Calculated properties

| crystal | functional | remark | net magnetic moment μ [μB/atom] |
|---|---|---|---|
| Th3P4-type Nd3Te4 | DFT (r2SCAN) | 4f moments left out | 0.00 |